DFT results

tetragonal TiGeO3 [#87] by r2SCAN+U+rVV10 => band-gap shift per unit pressure -73.0 meV/GPa, calculated dE_g/d ln V 2.82 eV, calculated aV (lowest direct gap) 2.82 eV, K 38.6 GPa
C12H8CoN2O6 [C2/c] by r2SCAN+rVV10 => band-gap shift per unit pressure 23.0 meV/GPa, calculated dE_g/d ln V -0.50 eV, calculated aV (lowest direct gap) -0.51 eV, fractional change in magnetic moment per fractional change in volume -0.08, K 21.8 GPa
orthorhombic NaCdPO4 [#62] by r2SCAN => band-gap shift per unit pressure 59.3 meV/GPa, calculated dE_g/d ln V -5.19 eV, calculated aV (lowest direct gap) -5.19 eV, K 87.4 GPa
orthorhombic BaSn2S5 (barium tin sulfide) [#56] by r2SCAN+rVV10 => band-gap shift per unit pressure 7.5 meV/GPa, calculated dE_g/d ln V -0.28 eV, calculated aV (lowest direct gap) -0.43 eV, K 37.6 GPa
NbO2 [I41/a] by r2SCAN => band-gap shift per unit pressure -2.3 meV/GPa, calculated dE_g/d ln V 0.53 eV, calculated aV (lowest direct gap) 1.40 eV, K 229 GPa [experiment: NbO2 (tetragonal, I41/a): bulk modulus 234.19 GPa (296 K, isothermal, Hill average from single-crystal constants, ultrasonic pulse)]
Fe3B7O13Cl [R3c] by r2SCAN+U => band-gap shift per unit pressure -5.2 meV/GPa, calculated dE_g/d ln V 0.76 eV, calculated aV (lowest direct gap) 0.90 eV, fractional change in magnetic moment per fractional change in volume 0.02, K 145 GPa
trigonal Ni3P2Se8 [#164] by r2SCAN+rVV10 => band-gap shift per unit pressure -222 meV/GPa, calculated dE_g/d ln V 4.54 eV, calculated aV (lowest direct gap) 3.69 eV, K 20.4 GPa
K3PaF8 [I4/mmm] by r2SCAN => band-gap shift per unit pressure 43.7 meV/GPa, calculated dE_g/d ln V -1.62 eV, calculated aV (lowest direct gap) -1.65 eV, K 37.2 GPa
chalcopyrite AgGaSe2 [#122] by r2SCAN => band-gap shift per unit pressure 47.9 meV/GPa, calculated dE_g/d ln V -2.76 eV, calculated aV (lowest direct gap) -2.76 eV, K 57.5 GPa [experiment: pressure slope of the gap 53 meV/GPa (chalcopyrite, 300 K), bulk modulus 59.8 GPa (chalcopyrite)]
tetragonal Ca2VO4 (calcium vanadium oxide) [#122] by r2SCAN+U => band-gap shift per unit pressure 21.4 meV/GPa, calculated dE_g/d ln V -1.68 eV, calculated aV (lowest direct gap) -1.68 eV, fractional change in magnetic moment per fractional change in volume 0.11, K 78.9 GPa
orthorhombic Lu2Mo3O12 by r2SCAN => band-gap shift per unit pressure 47.8 meV/GPa, calculated dE_g/d ln V -1.39 eV, calculated aV (lowest direct gap) -1.02 eV, K 29.1 GPa
Ca3IrO6 [P21/c] by r2SCAN => band-gap shift per unit pressure -8.3 meV/GPa, calculated dE_g/d ln V 1.07 eV, calculated aV (lowest direct gap) 1.05 eV, fractional change in magnetic moment per fractional change in volume 0.10, K 129 GPa